crystal, symmetry, system, functional, remark, result
diffusion of the N vacancy along the Σ13 (31-40) twin boundary in WC-type TaN, -, -, r²SCAN, not checked against measurements, "migration barrier along [0001] 3.38 eV; migration barrier along [57̄20] 5.08 eV; excess migration barrier over bulk for the easiest direction -0.94 eV; migration barrier in the easiest direction minus the bulk's, plus the segregation energy -3.51 eV"
diffusion of the Al self-interstitial along the coincidence interface of RuAl(110) with Ta-terminated WC-type TaN(0001), -, "lattices matched 6:10 by surface cells, in-plane rotation 24.7°, TaN lattice strained to fit by 1.6% and -0.5%", RPBE, the same calculation in r2SCAN missed its lab check; an idealized interface, migration barrier along [001] 1.24 eV; migration barrier along [11̄0] 1.24 eV
the Mo vacancy on Al-terminated A15 Mo3Al(111), -, "ideal cut, lowest-energy termination", RPBE, the same calculation in r2SCAN missed its lab check on pure metals' adatoms; its lowest form is Al vacancy plus 2 × Al on Mo's site plus Mo on Al's site; a lower path may exist; uses lower magnetic states in which it wasn't relaxed; this ideal face wouldn't be stable in equilibrium, migration barrier 2.64 eV; migration barrier counted from the lowest metastable state on its path 1.92 eV
diamond cubic Si, -, "boron diffusing interstitially, path: the lowest for long-range travel, charge -1", r²SCAN, -, migration barrier 0.52 eV
diffusion of the Ti self-interstitial along the coincidence interface of C54 TiSi2(001) with Ru(0001), -, "matched at 1:3 surface cells, rotated by 29.9°, Ru strained by 2% and 1.4%, with a the shortest axis and c the longest", GGA-PBEsol, "the same calculation in r2SCAN missed its lab check; an idealized interface; metastable, as the host can rebuild around the defect; the defect's lowest form includes an antisite, and might come apart; a path might leave an antisite behind", "migration barrier along [110] 1.84 eV; Ea for in-plane migration perpendicular to [110] 1.84 eV; excess migration barrier over bulk for the easiest direction 0.75 eV; migration barrier in the easiest direction minus the bulk's, plus the segregation energy 0.26 eV"
diffusion of the Co vacancy in bulk B20 CoSi, -, -, r²SCAN, this method missed its lab check; the saddle's electronic state is unsure, migration energy 3.40 eV
anatase TiO₂, "I4₁/amd, No. 141", "sodium diffusing interstitially, path: the lowest for long-range travel, charge +1", GGA-PBEsol, not checked against measurements, "migration barrier 0.53 eV; migration volume (positive if pressure raises the barrier) 3.3 Å³; rate of change of the diffusion barrier with equibiaxial tensile strain in the (001) plane 48 meV/%; minimum strain derivative of the migration barrier over orientations, uniaxial stress along [100] (tensile strain positive) -74 meV/%; max. dE_m/dε over orientations (uniaxial stress ∥ [100], tensile ε > 0) 114 meV/%"
rock-salt TiN, -, "V(Ti)-mediated Ag(Ti) diffusion, path: the lowest for long-range travel", r²SCAN, not checked against measurements, migration barrier 3.35 eV
fcc Ni, -, "V(Ni)-mediated Ru(Ni) diffusion, path: the lowest for long-range travel", GGA-PBEsol, -, migration barrier 1.49 eV
vacancy on the bcc Mo(211) surface, -, "larger simulation cell, 165 sites, ideal bulk termination", GGA-PBEsol, the same calculation in r2SCAN missed its lab check on pure metals' adatoms, migration barrier along [1̄11] 1.08 eV; diffusion barrier Em perpendicular to [1̄11] 1.91 eV
CaSi2, R-3m, Ca-Si divacancy, RPBE, the same calculation in r2SCAN missed its lab check on diffusion in compounds, "basal-plane migration energy 0.47 eV; sum of defect formation energy and basal-plane migration barrier, stoichiometric crystal at 300 °C 2.27 eV"
diamond (C), -, "palladium diffusing interstitially, path: the lowest for long-range travel, charge 0", HSE, -, migration barrier 3.99 eV
Ti vacancy on the Si/Ti-terminated (101̄1) surface of Mn₅Si₃-type Ti₅Si₃, -, "most stable termination, unreconstructed", RPBE, the same calculation in r2SCAN missed its lab check on pure metals' adatoms; uses lower magnetic states in which it wasn't relaxed; the path runs obliquely to this direction, "migration barrier along [010] 2.41 eV; Ea of diffusion ∥ [010], formation energy included, stoichiometric crystal at 300 °C 2.74 eV; diffusion barrier Em perpendicular to [010] 2.41 eV; ΔEf + ΔEm for diffusive transport perpendicular to [010], stoichiometric crystal at 300 °C 2.74 eV"
"aluminum adatom on a (100)-oriented, Al-terminated surface of CsCl-structure NiAl", -, "most stable termination, unreconstructed", RPBE, the same calculation in r2SCAN missed its lab check on pure metals' adatoms; this ideal face wouldn't be stable in equilibrium, "migration barrier 0.86 eV; activation energy for diffusion (formation + migration), stoichiometric crystal at 300 °C 1.16 eV"
β-Ga₂O₃, "C2/m, No. 12", "boron diffusing interstitially, path: the lowest for long-range travel along one line, charge +3", r²SCAN, not checked against measurements, migration barrier 1.21 eV
wurtzite GaN, "P6₃mc, No. 186", "V(N)-mediated O(N) diffusion, path: the lowest for long-range travel within one plane, charge +2", GGA-PBEsol, the pair may not be bound; not checked against measurements, migration barrier 3.71 eV
Rh, "Fm3̄m, No. 225", "vacancy-mediated migration of cobalt, substitutional on the Rh site, paired with V_Rh", r²SCAN, not checked against measurements, "3D migration barrier 1.60 eV; highest transition-state energy among the impurity hops, referenced to the ground-state impurity–vacancy complex 1.06 eV; solute–vacancy binding energy (positive = attractive) -0.01 eV"
TaSi₂, "P6₂22, No. 180", "vacancy-mediated migration of cobalt, substitutional on the Si site, paired with V_Si", PBEsol on r2SCAN geometries, not checked against measurements; activation energies built on it missed their lab check, "migration energy along [001] 0.96 eV; upper limit on the migration energy for diffusion in all three dimensions 1.09 eV; highest transition-state energy among the impurity hops, referenced to the ground-state impurity–vacancy complex 0.96 eV"
NiSi₂, "Fm3̄m, No. 225", silicon vacancy (VSi), r²SCAN, this method missed its lab check on diffusion in compounds, migration barrier 1.40 eV
hcp Ru, P63/mmc, "Ti migration by the vacancy mechanism, path: the lowest for long-range travel, on Ru's site, paired with a vacancy of Ru", RPBE, -, migration barrier 2.12 eV
face-centered cubic Ir, -, "V(Ir)-mediated Pt(Ir) diffusion, path: the lowest for long-range travel", GGA-PBEsol, -, migration barrier 2.82 eV
Ag, Fm-3m, "Au migration by the vacancy mechanism, path: the lowest for long-range travel, on Ag's site, paired with a vacancy of Ag", GGA-PBEsol, -, migration barrier 0.83 eV
zinc-blende GaAs, "F4̄3m, No. 216", "V(Ga)-mediated Ge(Ga) diffusion, path: the lowest for long-range travel, charge -2", HSE, -, migration barrier 2.33 eV
adatom of gold on the P21/m-phase AuAl(101̄) surface terminated by both Al and Au atoms, -, "ideally cut from the bulk at the most stable terminating plane, unit-cell β of 92°", r²SCAN, this method missed its lab check on pure metals' adatoms; may depend on the cell's size; this ideal face wouldn't be stable in equilibrium, migration barrier along [010] 0.46 eV; migration energy barrier Em along [010] with respect to the path's lowest metastable configuration 0.14 eV
HfN, "Fm3̄m, No. 225", "vacancy-mediated migration of silicon, substitutional on the N site, paired with V_N", RPBE on r2SCAN geometries, not checked against measurements; activation energies built on it missed their lab check, "3D migration barrier 3.39 eV; highest transition-state energy among the impurity hops, referenced to the ground-state impurity–vacancy complex 3.39 eV"
Ta₂C, "P3̄m1, No. 164", aluminum diffusing interstitially, PBEsol on r2SCAN geometries, not checked against measurements, "migration barrier within the (001) plane 3.65 eV; upper limit on the migration energy for diffusion in all three dimensions 4.50 eV; solution energy at the highest saddle point, relative to bulk Al 8.77 eV"
NbB₂, "P6/mmm, No. 191", "vacancy-mediated migration of cobalt, substitutional on the Nb site, paired with V_Nb", HSE06 on r2SCAN geometries, not checked against measurements; an upper bound; a lower path may be missing; a hybrid on so coarse a k-mesh is unreliable in a metal; activation energies built on it missed their lab check, migration barrier within the (001) plane 4.86 eV
diffusion of the Sc vacancy along the coincidence interface of Al3Sc(111) with two sheets of graphene, -, "matched at 3:16 surface cells, rotated by 30°, graphene strained by 1.8% and 1.8%", RPBE+D4, the same calculation in r2SCAN missed its lab check; an idealized interface, "migration barrier along [101̄] 1.53 eV; migration barrier along [1̄21̄] 1.53 eV; excess migration barrier over bulk for the easiest direction -2.05 eV; migration barrier in the easiest direction minus the bulk's, plus the segregation energy -2.05 eV"
zinc-blende InP, -, "silicon diffusing interstitially, path: the lowest for long-range travel, charge +2", GGA-PBEsol, -, migration barrier 1.46 eV
bixbyite In₂O₃, -, "iron diffusing interstitially, path: the lowest for long-range travel, charge +2", r²SCAN, not checked against measurements, migration barrier 0.65 eV
NiSi, "Pnma, No. 62", "vacancy-mediated migration of magnesium, Si sublattice, paired with V_Si, lattice parameters b < a < c", optB86b-vdW on r2SCAN geometries, not checked against measurements; an upper bound; activation energies built on it missed their lab check, "migration energy along [010] 1.43 eV; upper limit on the migration energy for diffusion in all three dimensions 1.76 eV; highest transition-state energy among the impurity hops, referenced to the ground-state impurity–vacancy complex 0.35 eV"
W₂N, "I4₁/amd, No. 141", aluminum diffusing interstitially, HSE06 on r2SCAN geometries, "not checked against measurements; the host's order may not be its lowest; a lower, wholly distorted structure isn't counted; a hybrid on so coarse a k-mesh is unreliable in a metal", 3D migration barrier 1.40 eV